First-principles data

Formula & Symmetry & System & Method & Remark & Result & measured \\
\hline
In₅N₂As₃ & Cm, monoclinic & - & r2SCAN & - & density of states within about 0.4 eV of the Fermi energy 0.039 states/eV per atom & - \\
Zr4TiIn5 & P4/mmm & - & r2SCAN & - & lattice parameter along the a axis 3.113 Å; c 22.01 Å & - \\
CaMg2Ir & Cmcm & (110) surface, 11.7 Å film & rev-vdW-DF2 & doubtful: it includes the strain energy of another functional's geometry & specific surface energy 1.1 J m⁻² & - \\
GaSnBi intermetallic & - & (110)-cut slab, ~12 Å thick, outermost Ga replaced by Zn & vdW-DF & - & vacuum work function 4.0 eV & - \\
ordered Cd₀.₂Hg₀.₈Te & Imm2, orthorhombic & - & SevenNet-l3i5+D3(BJ) (machine-learned potential) & - & Hill shear modulus 10.73 GPa; VRH-averaged elastic modulus E 29.40 GPa; ν_H 0.369; polycrystalline longitudinal elastic wave velocity v_l 2.656 km/s; v_t (polycrystal) 1.208 km/s; Debye temperature Θ_D from the average sound velocity 123.9 K & Cd0.2Hg0.8Te (alloy, F-43m): Young's modulus = 48.1 GPa (single crystal, (111) face, Bridgman-grown) \\
Ag2ZnGeSe4 & Fmm2 & - & PBE0 & - & computed band gap 1.5 eV & - \\
Cs₂PoBr₆ & Fm-3m, cubic & In-for-Po substitution (In_Po), 1-in-4 replacement & r2SCAN+rVV10 & - & computed largest energy gap near the Fermi level 2.662 eV; computed E_LUMO − E_HOMO 0.000 eV & - \\
MAX-phase GaMo₂C & - & - & PBEsol+DMFT & - & largest paramagnetic-state d-shell local moment at long times 0.116 μ_B; largest instantaneous d-shell moment m_inst 1.754 μ_B & - \\
MnNi₂Al₄ intermetallic & R-3m, rhombohedral & neutral Ni vacancy (V_Ni), supercell size: 28 atoms, reference: pure elements & r2SCAN & - & defect formation enthalpy ΔH_f 2.4 eV & - \\
CoNi4 & I4/m & (001) surface, 3.5 Å film & LDA & doubtful: it includes the strain energy of another functional's geometry & specific surface energy 3.2 J m⁻² & - \\
Ta6RhPt5 & Immm & neutral Pt-on-Ta antisite (next to 6 Pt, 2 Rh and 4 Ta), 36-atom cell, from the pure elements & PET-OMAD-S (machine-learned potential) & - & defect formation enthalpy ΔH_f 0.1 eV & - \\
scandium hafnium nitride Sc₂HfN₂ & R-3m, rhombohedral & Y-for-Sc substitution (Y_Sc), 1-in-14 replacement & vdW-DF2 & - & density of states within about 0.4 eV of the Fermi energy 0.592 states/eV per atom & - \\